First-principles data

Calculations on Cu3Au-type MnPt<sub>3</sub> with DFT-PBEsol yield a magnetic moment of 1.05 μ_B/atom. In the lab, it shows a saturation moment per atom of 1.03 μB (Cu3Au type, 77 K).

With DFT-PBEsol, we obtain for the (010) surface plane of CrFeB<sub>2</sub> (Pmc2<sub>1</sub>) (8.1 Å thick layer) a magnetic moment of 0.63 μ_B/atom.